* Li$_2$RbAs (space group R$\bar{3}$m): MS2 calculated band gap 0.78 eV
* CdMgTe$_2$ (space group Cm): DFT (PBEsol) calculated band gap 1.45 eV
* TaTi3C4 (space group Cmmm): HSE06 hybrid DFT calculated band gap 0.00 eV
* anti-CdI2-type Ti2O (space group P-3m1): HSE12s calculated band gap 0.00 eV
* PdP2 (space group C2/c), -0.8% uniaxial strain along [001]: GW (G0W0 from r2SCAN) calculated band gap 0.67 eV [experiment: unstrained PdP2 (C2/c): band gap 0.65 eV]
* ScHBrI (space group R3m): HSE06+D3(BJ) calculated band gap 3.06 eV
* CuNi$_7$ (space group Fm$\bar{3}$m), on the lattice of Ni7Ag: SCAN calculated band gap 0.00 eV
* WGeSi (space group P4/mmm): optB88-vdW calculated band gap 0.00 eV
* SnW$_2$Se$_3$S$_2$Te (space group Cm): HISS calculated band gap 0.75 eV
* Zr3S3Se2Te (space group P3m1): HSE06 hybrid DFT calculated band gap 0.00 eV
* Sn$_3$SeS$_5$ (space group R3), -2.25% uniaxial strain along [11-20]: GW (G0W0 from r2SCAN) calculated band gap 2.20 eV
* Hf2ZrGeO8 (space group I-4): PBEsol0 calculated band gap 6.80 eV
* SrCuGe (space group I41md): HSE06 hybrid DFT calculated band gap 0.00 eV
* CsPH$_2$ (space group Imm2): evGW0@r2SCAN calculated band gap 4.34 eV
* Si$_4$Se$_7$S (space group P3m1): HSE06+D3 calculated band gap 1.15 eV
* Cs2TiF4Cl2 (space group C2/m), at 3 GPa: HSE06 hybrid DFT calculated band gap 4.80 eV